## rhombohedral Sc4Pd2AgIn (space group R-3m), (10-10) surface plane, 5.5 Å thick film
PBEsol results
DOS near E_F (about ±0.2 eV): 0.849 states/eV per atom